First-principles data

Task: estimate the r2SCAN+U result for Tl₂NpCl₆ (P2₁/c, monoclinic).
Answer: n(Cl 3p) per atom summed over filled states 5.3 and VBM-referenced center of mass of the occupied Cl 3p partial DOS -1.74 eV

Q: What does r2SCAN shifted to the HSE06 gap give for RbK₃Zn₂H₈ (P-3m1, trigonal)?
A: The direct absorption edge (α = 1 μm⁻¹) is 4.27 eV, the calculated onset energy in excess of the band gap Eg is 0.01 eV, the direct absorption edge (α = 10 μm⁻¹) is 5.14 eV, the direct optical absorption coefficient α at λ = 589 nm is 0.00 per μm and the ideal PCE at 0.5 μm absorber thickness (direct transitions only) is 0.0 %.

Q: What does r2SCAN+SOC give for YSc₅N₆ (C2/m, monoclinic)?
A: The SOC-induced valence-band spin splitting is 0.00 meV, the valence-band spin-splitting coefficient α is 0.00 eV Å, the conduction-band spin splitting is 0.00 meV and the conduction-band spin-splitting coefficient α is 0.00 eV Å.

Task: estimate the DFT-r2SCAN result for ZrCoRhIn (F-43m, cubic).
Answer: intraband plasma frequency 3.37 eV, root mean square (RMS) electron velocity on the Fermi surface 4.80 ×10⁵ m/s and figure of merit ρ0λ 21.1 ×10⁻¹⁶ Ω m²

Task: estimate the DFT-r2SCAN result for TiPd₃Be₂ (P4/mmm, tetragonal).
Answer: net magnetization 0.00 Bohr magnetons per atom

Task: estimate the DFT-r2SCAN result for cobalt monotelluride (P6₃/mmc, hexagonal).
Answer: Im ε_inter at ħω = 3 eV 11 and Im ε_inter at ħω = 5 eV 12

Task: estimate the r2SCAN+rVV10 result for KAuI₂Br (I4/mmm, tetragonal).
Answer: I quadrupolar coupling magnitude 1348 MHz, maximum iodine nuclear quadrupole resonance (NQR) frequency 404 MHz, Vzz at the Br nucleus 43.5 ×10²¹ V/m², asymmetry parameter η of the Br EFG tensor 0.00, Br quadrupolar coupling magnitude 325 MHz and maximum bromine nuclear quadrupole resonance (NQR) frequency 163 MHz

Q: What does DFT-r2SCAN give for WCrMnAl (F-43m, cubic)?
A: The Im ε_inter at ħω = 3 eV is 37 and the Im ε_inter at ħω = 5 eV is 10.

Q: What does DFT-r2SCAN give for BaCoAl6 (P4/mmm)?
A: The color coordinate L* is 78, the CIE 1976 a* coordinate is 1, the CIELAB yellow-blue coordinate b* is -2 and the metric chroma C*ab is 2.

Q: What does r2SCAN+rVV10 give for Na₂ScBr₅ (Cmcm, orthorhombic)?
A: The V/N is 31.8 A^3/atom.

Q: What does DFT-r2SCAN give for BaAt₂O₇H₂ (C2/c, monoclinic)?
A: The mean Bader effective charge QB of Ba is 1.69 e, the mean Bader effective charge QB of At is 2.63 e, the mean Bader effective charge QB of O is -1.17 e and the mean Bader effective charge QB of H is 0.63 e.

Q: What does r2SCAN+rVV10 give for C₁₄H₁₈Fe (P-1, triclinic)?
A: The V/N is 8.1 A^3/atom.